Simulation summary

Calculations on Ti2HgCl4 [C2/m] with rVV10 yield a G_VRH of 11.55 GPa, an isotropic Young's modulus in the Voigt–Reuss–Hill (VRH) scheme of 29.36 GPa and a Poisson's ratio (Voigt–Reuss–Hill average) of 0.271.
Calculations on a Zn_Pd center in Pd2P [Fm-3m] (substituted fraction x = 1/16) with hybrid DFT (HSE06) (remark: doubtful) yield an energy of substitution of 0.52 eV.